Simulation summary

crystal & space group & system & functional & remark & result \\
\hline
Ge4 Si1 Sn5 & Imm2 & at p = 4 GPa & PET-OMat-S (machine-learned potential) & - & lowest zone-center optical phonon frequency (negative if imaginary) 26.55 1/cm \\
Mg2 Se3 Sn2 Te1 & Cm & biaxial ε∥ = -2%, (100) plane & r²SCAN & without LO-TO splitting & maximum zone-center phonon frequency (no LO-TO splitting) 244 1/cm \\